compound  space group  functional  electronic density of states near the Fermi level (within about 0.2 eV) [states/eV per atom]
SnGe  Pmma  PBEsol  0.093